| Formula | Symmetry | Case | Theory | Remark | Formation energy [eV] |
|---|---|---|---|---|---|
| Ta2Pd9Au | P4/mmm | neutral Pd-on-Ta antisite, 24-atom cell, from the pure elements | HSE06 | doubtful: it includes the strain energy of another functional's geometry | 2.3 |
| Sn5Ge3Si6 | No. 1 | neutral antisite tin on the silicon sublattice (SnSi) (next to 2 Ge, 1 Si and 1 Sn), 28-atom supercell, elemental reference states | r²SCAN+rVV10 | doubtful: it includes the strain energy of another functional's geometry | -0.1 |
| Mo2TiHfN4 | No. 12 | neutral hafnium vacancy (VHf), 32-atom supercell, elemental reference states | HSE06 | doubtful: it includes the strain energy of another functional's geometry | 2.9 |
| In3Ga4AlSb8 | Cm | neutral Sb-on-In antisite (site 1 of 3), 48-atom cell, from the pure elements | mBEEF | doubtful: it includes the strain energy of another functional's geometry | 1.5 |
| Na2LaYSe4 | P2/m | neutral Na vacancy (site 2 of 2), 32-atom cell, from the pure elements | HSE06 | doubtful: it includes the strain energy of another functional's geometry | 3.9 |
| ScYTe | No. 129 | neutral antisite scandium on the yttrium sublattice (ScY), 24-atom supercell, elemental reference states | PBEsol | - | 0.5 |
| HfTiAl2 | P4/mmm | neutral H interstitial, 32-atom cell, from the pure elements | vdW-DF-cx | doubtful: it includes the strain energy of another functional's geometry | -0.2 |
| TiNbGaC | P-6m2 | neutral Ti-on-Nb antisite, 32-atom cell, from the pure elements | SG4 | doubtful: it includes the strain energy of another functional's geometry | -0.3 |
| SnHfSSe3 | No. 156 | neutral antisite sulfur on the selenium sublattice (SSe) (site 1 of 6), 36-atom supercell, elemental reference states | rVV10 | - | -0.3 |
| Al5GaIn2N8 | No. 8 | neutral nitrogen vacancy (VN) (site 8 of 8), 32-atom supercell, elemental reference states | HSE06 | doubtful: it includes the strain energy of another functional's geometry | 4.8 |
| SrClBr | No. 129 | neutral chlorine vacancy (VCl), 24-atom supercell, elemental reference states | r²SCAN | - | 4.9 |
| AuV4C2S | No. 187 | neutral sulfur vacancy (Vac_{S}), 32-atom supercell, elemental reference states | PBEsol | - | 2.1 |
| IrMgRbCl6 | No. 149 | neutral native rubidium interstitial (Rb_{i}), 27-atom supercell, elemental reference states | SevenNet-0 (machine-learned potential) | - | -2.2 |
| PdCoSb2 | No. 164 | neutral oxygen interstitial defect (O_{i}), 36-atom supercell, elemental reference states | r²SCAN | - | 0.5 |
| Co3FeMg2 | No. 166 | neutral iron vacancy (VFe), 24-atom supercell, elemental reference states | rev-vdW-DF2 | doubtful: it includes the strain energy of another functional's geometry | 1.2 |
| Ag2LaSrGe2 | No. 164 | neutral hydrogen interstitial defect (H_{i}), 24-atom supercell, elemental reference states | HSE06 | doubtful: it includes the strain energy of another functional's geometry | -0.4 |
| Pd5AuIn2 | I4/mmm | neutral In-on-Pd antisite (next to 4 In and 8 Pd), 32-atom cell, from the pure elements | HSE06 | doubtful: it includes the strain energy of another functional's geometry | -0.9 |
| Pd4La2Ge3As | No. 99 | neutral lanthanum vacancy (VLa) (next to 4 As, 4 Ge and 8 Pd), 30-atom supercell, elemental reference states | r²SCAN | - | 4.7 |
| RuMo2TaGe8 | No. 6 | neutral germanium vacancy (VGe) (site 6 of 8), 24-atom supercell, elemental reference states | r²SCAN | - | 1.5 |
| CoIrTiGe | No. 119 | neutral antisite titanium on the germanium sublattice (TiGe), 32-atom supercell, elemental reference states | PET-OMat-S (machine-learned potential) | - | -0.2 |
| PdPt6Mg | No. 225 | neutral platinum vacancy (VPt), 32-atom supercell, elemental reference states | PBEsol | doubtful | 1.7 |
| AuPt8 | No. 139 | neutral oxygen interstitial defect (O_{i}), Pt-rich limit, 27-atom supercell | r²SCAN | - | 2.1 |
| NbZr3Si4C8 | No. 6 | neutral antisite zirconium on the silicon sublattice (ZrSi) (site 4 of 4), 32-atom supercell, elemental reference states | HSE06 | doubtful: it includes the strain energy of another functional's geometry | -0.1 |
| CsCl-type GaRh | - | neutral antisite rhodium on the gallium sublattice (RhGa), Rh-rich limit, 32-atom supercell | PBEsol | - | 0.3 |